Computed values

Calculations on K₂ZnO₂ (No. 72) (gap: HSE06, wavelength: 589, thickness: 500) with r2SCAN with independent particles and HSE06's gap yield a spread in the absorption edge across light polarizations of 0.27 eV, an α(589 nm) of 0.00 per μm, a photovoltaic efficiency limit for an absorber thickness of 500 nm of 0.3 %, an independent-particle electronic dielectric constant of 2.99 and a νd of 27.0.

With r2SCAN with independent particles and HSE06's gap, we obtain for Al₃BC₃ (No. 194) (gap: HSE06, wavelength: 589, thickness: 500) a spread in the absorption edge across light polarizations of 0.44 eV, an α(589 nm) of 0.00 per μm, a photovoltaic efficiency limit for an absorber thickness of 500 nm of 0.5 %, an independent-particle electronic dielectric constant of 5.91 and a νd of 19.5.

With r2SCAN with independent particles and HSE06's gap, we obtain for Cu₅In₂Al₃O₁₀ (No. 2) (gap: HSE06, wavelength: 589, thickness: 500) a spread in the absorption edge across light polarizations of 0.16 eV, an α(589 nm) of 0.00 per μm, a photovoltaic efficiency limit for an absorber thickness of 500 nm of 0.3 %, an independent-particle electronic dielectric constant of 4.51 and a νd of 16.5.

With r2SCAN with independent particles and HSE06's gap, we obtain for RbKBi₂O₆ (No. 146) (gap: HSE06, wavelength: 589, thickness: 500) a spread in the absorption edge across light polarizations of 0.33 eV, an α(589 nm) of 0.00 per μm, a photovoltaic efficiency limit for an absorber thickness of 500 nm of 6.0 % and an independent-particle electronic dielectric constant of 3.82.

With r2SCAN+rVV10 with independent particles and HSE06's gap, we obtain for TaS₂Cl₂ (No. 12) (gap: HSE06, wavelength: 589, thickness: 500) a spread in the absorption edge across light polarizations of 1.06 eV, an α(589 nm) of 0.00 per μm, a photovoltaic efficiency limit for an absorber thickness of 500 nm of 8.6 % and an independent-particle electronic dielectric constant of 5.64.

With r2SCAN+rVV10 with independent particles and HSE06's gap, we obtain for Cs₃MgBrCl₄ (No. 140) (gap: HSE06, wavelength: 589, thickness: 500) a spread in the absorption edge across light polarizations of 0.01 eV, an α(589 nm) of 0.00 per μm, a photovoltaic efficiency limit for an absorber thickness of 500 nm of 0.0 %, an independent-particle electronic dielectric constant of 2.68 and a νd of 46.3.

With r2SCAN with independent particles and HSE06's gap, we obtain for Sr₂ZnO₂Cl₂ (No. 139) (gap: HSE06, wavelength: 589, thickness: 500) a spread in the absorption edge across light polarizations of 0.53 eV, an α(589 nm) of 0.00 per μm, an independent-particle electronic dielectric constant of 3.41 and a νd of 42.9.

Calculations on B2AsP (I-42d) (gap: HSE06, wavelength: 589, thickness: 500) with r2SCAN+rVV10 with independent particles and HSE06's gap yield a spread in the absorption edge across light polarizations of 0.34 eV, an α(589 nm) of 0.00 per μm, a photovoltaic efficiency limit for an absorber thickness of 500 nm of 0.4 % and an independent-particle electronic dielectric constant of 8.56.